compound & symmetry & functional & ρ$_{calc}$ [g/cc] & avg. NN distance r$_{NN}$ [Å] \\
\hline
ordered Ba$_{0.75}$Ca$_{0.25}$Te$_{0.5}$Se$_{0.5}$ & Pm, No. 6 & HSE & 4.823 & 3.249 \\